First-principles data

HSE06 + spin-orbit coupling predicts that InP0.1875Sb0.8125/Zn0.0625Cd0.5625Mg0.375Te on MgTe(110) (remark: a layer has next to no gap) has a valence band offset ΔEv (positive if lower in Zn0.0625Cd0.5625Mg0.375Te) of 0.869 eV, a calculated Eg(InP0.1875Sb0.8125) of 0.0267 eV and a calculated Eg(Zn0.0625Cd0.5625Mg0.375Te) of 1.87 eV.
a dielectric-dependent hybrid + spin-orbit coupling gives the Ba0.5Ca0.5Zr0.75Ge0.25O3/BiSc0.75Al0.25O3 interface grown on AgNbO3(001) a valence band offset ΔEv (positive if lower in BiSc0.75Al0.25O3) of -1.54 eV, a calculated Eg(Ba0.5Ca0.5Zr0.75Ge0.25O3) of 5.74 eV and a calculated Eg(BiAl0.25Sc0.75O3) of 3.36 eV.
a dielectric-dependent hybrid + spin-orbit coupling gives the PbGe0.75Zr0.25O3/SrTiO3 interface grown on AgNbO3(001) a valence band offset ΔEv (positive if lower in SrTiO3) of 0.495 eV, a calculated Eg(PbZr0.25Ge0.75O3) of 3.25 eV and a calculated Eg(SrTiO3) of 3.44 eV.
a dielectric-dependent hybrid + spin-orbit coupling gives the BaTiO3/LaGaO3 interface grown on BaTiO3(001) a valence band offset ΔEv (positive if lower in LaGaO3) of 0.335 eV, a calculated Eg(BaTiO3) of 3.19 eV and a calculated Eg(LaGaO3) of 5.45 eV.
a dielectric-dependent hybrid + spin-orbit coupling gives the AgNbO3/K0.5Ag0.5Nb0.75Sb0.25O3 interface grown on AgNbO3(001) a valence band offset ΔEv (positive if lower in K0.5Ag0.5Nb0.75Sb0.25O3) of 0.617 eV, a calculated Eg(AgNbO3) of 2.26 eV and a calculated Eg(K0.5Ag0.5Nb0.75Sb0.25O3) of 2.93 eV.
a dielectric-dependent hybrid + spin-orbit coupling predicts that K0.5Ag0.5NbO3/SrSn0.25Ti0.75O3 on KTa0.5Sb0.5O3(001) has a valence band offset ΔEv (positive if lower in SrSn0.25Ti0.75O3) of 0.383 eV, a calculated Eg(K0.5Ag0.5NbO3) of 2.71 eV and a calculated Eg(SrSn0.25Ti0.75O3) of 3.74 eV.
HSE06 + spin-orbit coupling predicts that the Zn0.75Mg0.25O/ZnO interface grown on GaN(10−10) (remark: this method failed a lab check: barrier for holes) has a valence band offset ΔEv (positive if lower in ZnO) of -0.237 eV.
a dielectric-dependent hybrid + spin-orbit coupling gives the Pb0.5Ba0.5ZrO3/BaSnO3 interface grown on LaInO3(001) a valence band offset ΔEv (positive if lower in BaSnO3) of 0.959 eV, a calculated Eg(Ba0.5Pb0.5ZrO3) of 4.29 eV and a calculated Eg(BaSnO3) of 3.04 eV.
a dielectric-dependent hybrid + spin-orbit coupling predicts that the SrZrO3/BaZrO3 interface grown on BaZrO3(001) has a valence band offset ΔEv (positive if lower in BaZrO3) of -0.185 eV, a calculated Eg(SrZrO3) of 5.77 eV and a calculated Eg(BaZrO3) of 5.16 eV.
HSE06 + spin-orbit coupling gives the ZnO/Zn0.8125Mg0.1875O interface grown on GaN(0001) (remark: this method failed a lab check: barrier for holes) a valence band offset ΔEv (positive if lower in Zn0.8125Mg0.1875O) of 0.137 eV.
a dielectric-dependent hybrid + spin-orbit coupling predicts that the Ba0.5Sr0.5Sn0.25Ti0.75O3/KNbO3 interface grown on Ba0.5Sr0.5Sn0.25Ge0.75O3(001) has a valence band offset ΔEv (positive if lower in KNbO3) of 0.0544 eV, a calculated Eg(Ba0.5Sr0.5Sn0.25Ti0.75O3) of 3.65 eV and a calculated Eg(KNbO3) of 2.97 eV.
HSE06 + spin-orbit coupling predicts that the Ga0.8125Al0.1875As/Ge0.90625Si0.09375 interface grown on Ge(110) has a valence band offset ΔEv (positive if lower in Ge0.90625Si0.09375) of -0.679 eV, a calculated Eg(Al0.1875Ga0.8125As) of 1.53 eV and a calculated Eg(Si0.09375Ge0.90625) of 0.743 eV.
HSE06 + spin-orbit coupling predicts that the InAs/Zn0.5Cd0.5Se0.5625Te0.4375 interface grown on GaSb(110) has a valence band offset ΔEv (positive if lower in Zn0.5Cd0.5Se0.5625Te0.4375) of 0.469 eV, a calculated Eg(InAs) of 0.253 eV and a calculated Eg(Zn0.5Cd0.5Se0.5625Te0.4375) of 1.42 eV.
a dielectric-dependent hybrid + spin-orbit coupling gives the SrGe0.25Ti0.75O3/AgTaO3 interface grown on SrGe0.25Ti0.75O3(001) a valence band offset ΔEv (positive if lower in AgTaO3) of -0.434 eV, a calculated Eg(SrTi0.75Ge0.25O3) of 3.64 eV and a calculated Eg(AgTaO3) of 3.24 eV.
a dielectric-dependent hybrid + spin-orbit coupling predicts that the Sr0.5Ba0.5HfO3/SrTi0.75Sn0.25O3 interface grown on SrSnO3(001) has a valence band offset ΔEv (positive if lower in SrTi0.75Sn0.25O3) of -0.398 eV, a calculated Eg(Ba0.5Sr0.5HfO3) of 5.99 eV and a calculated Eg(SrSn0.25Ti0.75O3) of 3.71 eV.
HSE06 + spin-orbit coupling gives the In0.1875Al0.6875Ga0.125N/GaN interface grown on GaN(10−10) (remark: this method failed a lab check: barrier for holes) a valence band offset ΔEv (positive if lower in GaN) of -0.333 eV.
a dielectric-dependent hybrid + spin-orbit coupling gives the Pb0.5Ba0.5HfO3/BaZrO3 interface grown on BaZrO3(001) a valence band offset ΔEv (positive if lower in BaZrO3) of 0.460 eV, a calculated Eg(Ba0.5Pb0.5HfO3) of 4.46 eV and a calculated Eg(BaZrO3) of 5.16 eV.
HSE06 + spin-orbit coupling gives InP/Hg0.25Cd0.75S0.375Se0.625 on InP(110) a valence band offset ΔEv (positive if lower in Hg0.25Cd0.75S0.375Se0.625) of 0.239 eV, a calculated Eg(InP) of 1.38 eV and a calculated Eg(Hg0.25Cd0.75S0.375Se0.625) of 1.10 eV.
HSE06 + spin-orbit coupling gives the Cd0.25Mg0.75Se0.6875Te0.3125/In0.1875Al0.8125As0.375Sb0.625 interface grown on GaSb(110) a valence band offset ΔEv (positive if lower in In0.1875Al0.8125As0.375Sb0.625) of -1.30 eV, a calculated Eg(Cd0.25Mg0.75Se0.6875Te0.3125) of 2.38 eV and a calculated Eg(In0.1875Al0.8125As0.375Sb0.625) of 1.45 eV.
HSE06 + spin-orbit coupling predicts that Al0.75Ga0.25N/Al0.875Ga0.125N on AlN(10−10) (remark: this method failed a lab check: barrier for holes) has a valence band offset ΔEv (positive if lower in Al0.875Ga0.125N) of 0.120 eV.
a dielectric-dependent hybrid + spin-orbit coupling gives La0.5Y0.5ScO3/NaTa0.75Nb0.25O3 on SrTiO3(001) a valence band offset ΔEv (positive if lower in NaTa0.75Nb0.25O3) of 0.440 eV, a calculated Eg(La0.5Y0.5ScO3) of 6.37 eV and a calculated Eg(NaTa0.75Nb0.25O3) of 4.07 eV.
a dielectric-dependent hybrid + spin-orbit coupling gives the KSbO3/CaTi0.5Hf0.5O3 interface grown on LaGaO3(001) a valence band offset ΔEv (positive if lower in CaTi0.5Hf0.5O3) of -0.410 eV, a calculated Eg(KSbO3) of 1.60 eV and a calculated Eg(CaHf0.5Ti0.5O3) of 4.92 eV.
HSE06 + spin-orbit coupling predicts that the Ge0.90625Si0.09375/ZnSe interface grown on Ge(110) has a valence band offset ΔEv (positive if lower in ZnSe) of 1.53 eV, a calculated Eg(Si0.09375Ge0.90625) of 0.749 eV and a calculated Eg(ZnSe) of 2.32 eV.
HSE06 + spin-orbit coupling gives the ZnS0.25Se0.4375Te0.3125/Ge interface grown on Ge(110) a valence band offset ΔEv (positive if lower in Ge) of -1.07 eV, a calculated Eg(ZnS0.25Se0.4375Te0.3125) of 1.91 eV and a calculated Eg(Ge) of 0.716 eV.